Computed values

SrP2O6 (space group P2_1/c); r²SCAN0; heat of formation: -2.80 eV/atom; vs expt.: SrP2O6 (phase not stated): formation enthalpy -587.5 kcal/mol (derived from vapour pressure data, Knudsen effusion)
Rh3HgPbS2 (space group R-3m); r²SCAN, with independent particles; imaginary refractive index k of the film at 365 nm: 2.02; refractive index n of the film at 365 nm: 2.58
Ag6MoCl12 (space group R-3), (02-21) slab; r²SCAN; work function φ: 6.54 eV
Sc5In2O2 (space group Imma); r²SCAN; incompressibility: 88 GPa
TiMoNi6 (space group Pmm2); r²SCAN; r2SCAN resistivity of a square wire of width 8 nm at 300 K, including any spin-orbit correction: 33.9 micro-ohm cm; Drude scattering time τ at 300 K: 15.0 fs; ρ_ph(77 K) from Ziman's formula (r2SCAN, with any SOC correction): 3.62 micro-ohm cm; Drude plasma frequency calculated with r2SCAN: 3.21 eV; d ln ρ_e-ph/dT at T = 300 K (r2SCAN, SOC-corrected where applicable): 0.380 % per K; resistivity anisotropy ρ_max/ρ_min (r2SCAN, with any spin-orbit correction): 2.16
Y4ZrN5 (space group C2/m), (101) surface; r²SCAN; surface energy: 1.23 J m-2
Y4C5 (space group Pbam); r²SCAN+rVV10; heat of formation: -0.49 eV/atom
UNi8 (space group I4/mmm), (101) slab, no spin; r²SCAN; surface energy: 2.01 J m-2
Cd2SnSiP4 (space group I-4); r²SCANh; ε_inf: 9.38; lowest Γ-point optical vibrational wavenumber: 66 cm^-1; highest zone-centre vibrational frequency including the LO shift: 482 cm^-1
MgZn2As2 (space group P-3m1); HSE; net magnetization: 0.00 μ_B/atom
Ga2Si2O7 (space group P2_1/c); HSE; low-frequency dielectric constant: 8.1
BaLu2O4 (space group Cmcm); PBE0 (remark: without LO-TO splitting); maximum zone-center phonon frequency (no LO-TO splitting): 597 cm^-1
PbGa2Te2Se2 (space group Cccm), (011) slab; r²SCAN+rVV10; surface energy: 0.29 J m-2
Sc3SiSe2 (space group C2/c); r²SCAN with the coupling to phonons; Sommerfeld constant from r2SCAN with any spin-orbit coupling correction included: 5.54 mJ/(mol K²)
Zr3GeO8 (space group I-42m); DD-RSH-CAM with spin-orbit coupling; theoretical band gap: 6.74 eV
KZnAs (space group P6_3/mmc); r²SCAN+rVV10; net magnetization: 0.00 μ_B/atom
Ni5ZrO4(BO3)2 (space group Pmc2_1); r²SCAN+U, with HSE06's ε∞; highest zone-centre vibrational frequency including the LO shift: 1341 cm^-1
Tb2TeS2 (space group Pnma), temperature: 300; Boltzmann equation in the hybrid HSE06; mean phonon thermal conductivity at 300 K from Boltzmann transport with the HSE06 hybrid functional: 1.98 W m⁻¹ K⁻¹; smallest eigenvalue of the HSE06 κ_l tensor at 300 K: 1.43 W m⁻¹ K⁻¹; lattice thermal conductivity anisotropy κ_max/κ_min at 300 K (HSE06): 2.04; HSE06 average phonon linewidth-to-frequency ratio at 300 K: 2.2 %; κ_C/(κ_P + κ_C) at 300 K (phonon BTE, HSE06): 8.21 %
Pt2AgGa (space group P4/mmm), wavelength: 633, thickness: 10; r²SCAN; minimum plasma frequency over polarization directions: 6.54 eV; ratio of the second-largest to the largest principal plasma energy: 0.86; reflectance R at λ = 633 nm: 63 %; −ε_1/ε_2 at 633 nm: 0.41; L*: 82; colour coordinate a*: 0.00
Y3Ir2In3 (space group P-62m); r²SCAN; ratio of the second-largest to the largest principal plasma energy: 0.72; total solar absorptance of a smooth, flat surface: 36 %; T_vis (daylight, 10 nm thick film): 28 %; −ε_1/ε_2 at 633 nm: 0.36; reflectance R at λ = 633 nm: 59 %; polarised reflectance contrast ΔR at 633 nm: 2 points
HoAl3Cl12 (space group P3112); a fit to the RPA's screening (on r²SCAN's bands); range-separation parameter μ: 1.21 Å⁻¹
Pr2PdGa7 (space group P-4m2); r²SCAN (remark: 4f moments left out); net magnetization: 0.00 μ_B/atom
In3GaO6 (space group Ia-3); r²SCAN; mean atomic volume: 12.3 Å^3/atom
CuHg2InSe4 (space group I-42m); HSE; mean atomic volume: 27.1 Å^3/atom
Th2NiIr (space group P2_1/m); r²SCAN; theoretical band gap: 0.00 eV
CrN2 (space group P6_3/mmc); HSE; theoretical direct gap E_g^dir: 0.72 eV
BaCdAsF (space group P4/nmm); Boltzmann equation in the hybrid HSE06; off-diagonal share of the phonon thermal conductivity at 300 K calculated with HSE06: 3.46 %; highest-to-lowest directional ratio of lattice thermal conductivity κ_l at 300 K obtained by solving the BTE with HSE06: 1.64; lowest directional lattice thermal conductivity at 300 K from the Boltzmann transport equation with HSE06: 1.99 W m⁻¹ K⁻¹; HSE06 average phonon linewidth-to-frequency ratio at 300 K: 2.9 %; mean phonon thermal conductivity at 300 K from Boltzmann transport with the HSE06 hybrid functional: 2.83 W m⁻¹ K⁻¹
InAsS3 (space group Cmc2_1); HSEsol; theoretical direct gap E_g^dir: 2.13 eV; theoretical E_gap with SO coupling: 1.44 eV; mass density: 4.34 g cm⁻³; formation energy ΔE_cp relative to the most competing phases: 45 meV per atom
PdTeCl2 (space group P-1), scheme: MBD-FI, parts: layers; HSE06+TS; E_exf (HSE06+TS): 11.0 meV Å⁻²
(XeF2)(N2O4) (space group P-1), (01-1) slab; r²SCAN+rVV10; surface energy: 0.16 J m-2
SrCaMg (space group P4/nmm), pair: Ca Sr; a learned potential, in random cells that it relaxed and DFT didn't; E_ord (MLIP energies, cells relaxed with the MLIP and not DFT): 7 meV per atom
SmMnSi (space group P4/nmm); r²SCAN; spectral width of the hyperbolic region: 0.00 eV; chroma C*: 4; L*: 75; colour coordinate a*: 1; b* color value (+ yellow, − blue): 4; total solar absorptance of a smooth, flat surface: 50 %